DFT results

crystal; space group; system; method; result
CdZnS2; P-4m2; at 0.5 GPa; LDA; theoretical electronic band gap 1.23 eV
LiClF2; C2/m; -; PBEsol; formation energy from the elements -1.66 eV atom⁻¹
NbMo7C4; P3m1; -; PBEsol; theoretical electronic band gap 0.00 eV
Ca2AuP; Fm-3m; -; r²SCAN; me* 0.17 m_0